crystal & symmetry & theory & remark & mixing enthalpy with respect to F-43m TaFe4Cd and F-43m TaMn4Cd [meV atom⁻¹] \\
\hline
Cd1 Fe2 Mn2 Ta1 & C2 & r2SCAN & doubtful: it includes the strain energy of another functional's geometry & -5.472 \\